1. tetragonal Al2Rh4FeCd (P4/mmm, tetragonal): r2SCAN+SOC DOS within ~0.2 eV of E_F 0.187 states/eV per atom, maximum spin magnetic moment on a single atom 3.407 Bohr magnetons, maximum absolute site-resolved orbital moment m_orb 0.050 Bohr magnetons